DFT results

Calculations on HfNb₃O₈ (hafnium niobium oxide) (Cmmm, #65) (+0.8% [100] uniaxial strain) with DFT-PBEsol yield an average lateral strain of -0.193 %.